{"compound": "GeInPt", "space_group": "R-3m", "method": "r2SCAN meta-GGA", "worst-axis ρ0λ [×10⁻¹⁶ Ω m²]": 12.9}
{"compound": "Na3Pu3Se8Sn", "space_group": "R-3m", "method": "r2SCAN+rVV10", "worst-axis ρ0λ [×10⁻¹⁶ Ω m²]": 721, "spin polarization of the current [%]": -35}
{"compound": "AgCl4CsTl", "space_group": "Cmcm", "method": "r2SCAN+rVV10", "worst-axis ρ0λ [×10⁻¹⁶ Ω m²]": 528}
{"compound": "Ni2PtZr5", "space_group": "I4/mcm", "method": "r2SCAN meta-GGA", "worst-axis ρ0λ [×10⁻¹⁶ Ω m²]": 34.4}
{"compound": "Cu2Mg2Sr", "space_group": "C2/m", "method": "r2SCAN meta-GGA", "worst-axis ρ0λ [×10⁻¹⁶ Ω m²]": 18.3}
{"compound": "Nb5NiRu6", "space_group": "Immm", "method": "r2SCAN meta-GGA", "worst-axis ρ0λ [×10⁻¹⁶ Ω m²]": 29.8}
{"compound": "ordered Ba0.75Sr0.25Mg2", "space_group": "P3m1", "method": "r2SCAN meta-GGA", "worst-axis ρ0λ [×10⁻¹⁶ Ω m²]": 63.1}
{"compound": "FeNi3", "space_group": "Pmmm", "method": "r2SCAN meta-GGA", "worst-axis ρ0λ [×10⁻¹⁶ Ω m²]": 10.7, "spin polarization of the current [%]": 56}
{"compound": "GaPt5Y2", "space_group": "I4mm", "method": "r2SCAN meta-GGA", "worst-axis ρ0λ [×10⁻¹⁶ Ω m²]": 25.4}
{"compound": "BaMgSi2Zn2", "space_group": "P-3m1", "method": "r2SCAN meta-GGA", "worst-axis ρ0λ [×10⁻¹⁶ Ω m²]": 65.3}
{"compound": "Ta6MnRu5", "space_group": "Immm", "method": "r2SCAN meta-GGA", "worst-axis ρ0λ [×10⁻¹⁶ Ω m²]": 29.4}
{"compound": "Al3Ni4Zn", "space_group": "P4/mmm", "method": "r2SCAN meta-GGA", "worst-axis ρ0λ [×10⁻¹⁶ Ω m²]": 10.5}
{"compound": "AlLa3Ru3", "space_group": "Cmcm", "method": "r2SCAN meta-GGA", "worst-axis ρ0λ [×10⁻¹⁶ Ω m²]": 32.6}
{"compound": "Au8BaPd4", "space_group": "I4/mmm", "method": "r2SCAN meta-GGA", "worst-axis ρ0λ [×10⁻¹⁶ Ω m²]": 20.1}
{"compound": "Sr4Au5Ge3", "space_group": "Cm", "method": "r2SCAN meta-GGA", "worst-axis ρ0λ [×10⁻¹⁶ Ω m²]": 130}
{"compound": "Ag4InSc", "space_group": "P6/mmm", "method": "r2SCAN meta-GGA", "worst-axis ρ0λ [×10⁻¹⁶ Ω m²]": 18.9}
{"compound": "MoNb4Ti", "space_group": "P-3m1", "method": "r2SCAN meta-GGA", "worst-axis ρ0λ [×10⁻¹⁶ Ω m²]": 6.45}
{"compound": "CaPdSb", "space_group": "P-6m2", "method": "r2SCAN meta-GGA", "worst-axis ρ0λ [×10⁻¹⁶ Ω m²]": 20.3}
{"compound": "Ag9Ga2Sr3", "space_group": "Immm", "method": "r2SCAN meta-GGA", "worst-axis ρ0λ [×10⁻¹⁶ Ω m²]": 27.3}
{"compound": "CoNi2Pt3", "space_group": "Cmmm", "method": "r2SCAN meta-GGA", "worst-axis ρ0λ [×10⁻¹⁶ Ω m²]": 9.37, "spin polarization of the current [%]": 50}
{"compound": "CaHfSb", "space_group": "P4/nmm", "method": "r2SCAN+rVV10", "worst-axis ρ0λ [×10⁻¹⁶ Ω m²]": 403}
{"compound": "AuGa2LaMg", "space_group": "Imm2", "method": "r2SCAN meta-GGA", "worst-axis ρ0λ [×10⁻¹⁶ Ω m²]": 19.8}
{"compound": "AgAuBa", "space_group": "P-6m2", "method": "r2SCAN meta-GGA", "worst-axis ρ0λ [×10⁻¹⁶ Ω m²]": 37.7}
{"compound": "In2La3Mg", "space_group": "P4/mmm", "method": "r2SCAN meta-GGA", "worst-axis ρ0λ [×10⁻¹⁶ Ω m²]": 30.8, "spin polarization of the current [%]": -6}